Simulation summary

ωB97M-V/SMD//B3LYP-D4 run on HF2⁻-mediated Si–O bond scission in the SiO2 model cluster Si(OSiH3)F2-OSiH3 in water, 2 further explicit waters, etchant at 1 mol/L, associative path (remark: this method missed its lab check; in ωB97M-V/SMD it lies below a neighboring minimum, so is no barrier from that side) finished: ΔG‡ for H transfer via TS3 measured from the separated reactants at 25 °C = 14.1 kJ mol⁻¹
LC-ωPBE-D3(BJ)/SMD//B3LYP-D4 run on H3PO4-mediated Si–O bond scission in aqueous Si(OH)3-OHf(OH)3 (a molecular model of hafnium silicate), 3 further explicit waters, etchant at 1 mol/L, associative path (remark: this method missed its lab check; in ωB97M-V/SMD it lies below a neighboring minimum, so is no barrier from that side; includes the metal's uptake of water; the metal may hold too few waters; forms with a further bridge, which can be much lower, were left out) finished: ΔG‡ for H transfer via TS3 measured from the separated reactants at 25 °C = -13.7 kJ mol⁻¹
r2SCAN-D4/SMD//B3LYP-D4 run on aqueous-phase Si–O bond scission in the SiO2 model cluster Si(OSiH3)2F-OSiH3 by H2O with the assistance of F⁻, 3 further explicit waters, etchant at 1 mol/L, associative path (remark: this method missed its lab check; in ωB97M-V/SMD it lies below a neighboring minimum, so is no barrier from that side) finished: G(TS3, 2 H transfers) − ΣG(isolated reactants) at 25 °C = 36.1 kJ mol⁻¹
PBE0-D3(BJ)/SMD//B3LYP-D4 run on OH⁻ etching of the Si-H bond of the SiH(CH3)2-H cluster (model for H-rich SiC or SiCO) in water, 3 further explicit waters, etchant at 1 mol/L, associative path (remark: this method missed its lab check; in ωB97M-V/SMD it lies below a neighboring minimum, so is no barrier from that side) finished: ΔG‡ for H transfer via TS3 measured from the separated reactants at 25 °C = 34.1 kJ mol⁻¹
ωB97M-V/C-PCM//B3LYP-D4 run on oxidation of the Ga–P bond in the GaP cluster model Ga(OH)2(H2O)-PH2 by H2O2 in aqueous solution, 6 further explicit waters, etchant at 1 mol/L, multistep oxidation (remark: this method missed its lab check; probably too high, as this functional overestimates saddles with a long O-O bond; includes the metal's uptake of water; the metal may hold too few waters) finished: relative free energy of the third TS with respect to the separated reactants, P-O forms, Ga-P breaks, O-O breaks and H transfers, 25 °C = 79.2 kJ mol⁻¹
LC-ωPBE-D3(BJ)/SMD//B3LYP-D4 run on Si–C bond cleavage in the SiC or SiCO cluster model SiF3-C(SiH3)3 by F⁻ in aqueous solution, 3 further explicit waters, etchant at 1 mol/L, associative path (remark: this method missed its lab check; no saddle was found, so a constrained structure stands in for it) finished: Gibbs energy of the third transition state relative to the separated reactants (Si-C breaks, 25 °C) = 95.1 kJ/mol
PBE0-D3(BJ)/SMD//B3LYP-D4 run on the aqueous cleavage of the Si-C bond of Si(OH)3-CH3 (a cluster model of a low-k organosilicate) by acid hydrolysis with H3O⁺, 1 further explicit water, etchant at 1 mol/L, dissociative path (remark: this method missed its lab check; no saddle was found, so a constrained structure stands in for it; with so few waters the separated reactants lie too high, so the etchant seems too reactive) finished: Gibbs free energy of TS3 (Si–O bond formation with H transfer) relative to the separated reactants at 25 °C = 154.0 kJ mol⁻¹
r2SCAN-D4/SMD//B3LYP-D4 run on the aqueous cleavage of the Si-P bond of SiH2(OH)-PH2 (a cluster model of phosphorus-doped silicon) by F⁻ with NH4⁺, 3 further explicit waters, etchant at 1 mol/L, its parts already together, associative path (remark: this method missed its lab check; in ωB97M-V/SMD it lies below a neighboring minimum, so is no barrier from that side) finished: ΔG‡ for H transfer via TS3 measured from the separated reactants at 25 °C = 17.2 kJ mol⁻¹
r2SCAN-D4/SMD//B3LYP-D4 run on scission by HF(aq) with H3PO4(aq) of the Si–N bond in the Si(OH)F2-NHSiH3 cluster model of SiN_x, 3 further explicit waters, etchant at 1 mol/L, its parts already together, associative path (remark: this method missed its lab check; no saddle was found, so a constrained structure stands in for it) finished: ΔG‡ for Si-N bond cleavage via TS3 measured from the separated reactants at 25 °C = -12.8 kJ mol⁻¹
PBE0-D3(BJ)/SMD//B3LYP-D4 run on the aqueous cleavage of the In-O bond of In(OH)2(H2O)-OGa(OH)2(H2O) (a cluster model of an oxide of In, Ga, Zn or Sn, such as IGZO or ITO) by H2O2 (keeping its O-O bond), 3 further explicit waters, etchant at 1 mol/L, a path on which the metal first binds the new group (remark: this method missed its lab check; includes the metal's uptake of water; the metal may hold too few waters; forms with a further bridge, which can be much lower, were left out) finished: ΔG‡ for In-O bond cleavage via TS3 measured from the separated reactants at 25 °C = 3.9 kJ mol⁻¹
r2SCAN-D4/SMD//B3LYP-D4 run on aqueous cleavage of the Si-Si bond of Si(OH)3-SiH2PH2 (a cluster model of phosphorus-doped silicon) by HF2⁻, 3 further explicit waters, etchant at 1 mol/L, associative path (remark: this method missed its lab check; in ωB97M-V/SMD it lies below a neighboring minimum, so is no barrier from that side) finished: ΔG‡ for H transfer via TS3 measured from the separated reactants at 25 °C = 13.0 kJ mol⁻¹
ωB97M-V/SMD//B3LYP-D4 run on Si(OSiH3)2(OH)-OH + NH4⁺/F⁻ (aqueous Si–O cleavage, SiO2 cluster model), 3 further explicit waters, etchant at 1 mol/L, its parts already together, associative path (remark: this method missed its lab check) finished: free energy of the third transition state (Si-O bond breaking with hydrogen transfer) with respect to the isolated reactants at 25 °C = 57.6 kJ mol⁻¹, ΔG(separated reactants → product complex) at 25 °C = 22.2 kJ mol⁻¹
r2SCAN-D4/SMD//B3LYP-D4 run on Si(OH)3-Si(SiH3)(GeH3)2/H2O etch reaction (SiGe cluster model, Si-Si bond breaking, aqueous), 3 further explicit waters, in pure water, associative path (remark: this method missed its lab check; in ωB97M-V/SMD it lies below a neighboring minimum, so is no barrier from that side) finished: ΔG‡ for H transfer via TS3 measured from the separated reactants at 25 °C = 26.3 kJ mol⁻¹